DFT results

Task: estimate the HSE06 hybrid DFT result for niobium(IV) telluride (NbTe$_2$) [R3m, No. 160].
Answer: largest magnitude of the magnetisation integrated over one Nb-centred atomic sphere 0.69 μB